formula; symmetry; case; functional; result
gallium monoarsenide; F-43m; under [110] uniaxial tensile stress; RPBE; "true stress σ at a tensile strain of 1% 0.96 GPa; true stress σ at a tensile strain of 2.5% 2.30 GPa; true stress σ at a tensile strain of 5% 4.27 GPa; true stress σ at a tensile strain of 7.5% 5.96 GPa; true stress σ at a tensile strain of 10% 7.35 GPa; true stress σ at a tensile strain of 12.5% 8.47 GPa"
cobalt metal; P6_3/mmc; uniaxial tension along [2-1-10] superimposed on a constant hydrostatic pressure of 4 GPa, other stress components relaxed, stress and strain relative to the hydrostatic state; r2SCAN meta-GGA; "true stress σ at a tensile strain of 1% 1.76 GPa; true stress σ at a tensile strain of 1.75% 2.93 GPa; true stress σ at a tensile strain of 2.1% 3.42 GPa; true stress σ at a tensile strain of 2.5% 3.83 GPa; true stress σ at a tensile strain of 3.1% 4.21 GPa; true stress σ at a tensile strain of 3.8% 4.14 GPa"